r2SCAN+rVV10 predicts that an N atom (in C7H14HfN3; bonded to 2 H, N and Hf; donating an H bond to N) of the adsorbed product of the step N-Hf(C5H5)(NMe2)2* + N2H4 → N-Hf(C5H5)(NMe2)(NHNH2)* + HNMe2 (earlier: HfCp(NMe2)3 binds at N-H and loses NMe2 as HNMe2) on β-Si3N4(0001) (6.0 NH2/nm², 6.0 NH/nm²) (at a coverage of 0.67/nm²) (remark: the product may have lower forms) has a bond length N-H of 1.02 Å, a bond length N-N of 1.43 Å, a bond length N-Hf of 2.27 Å, a hydrogen-bond length from H to its acceptor (donated to N) of 2.19 Å and a height above the adsorbate-free surface's top heavy atom of 1.9 Å.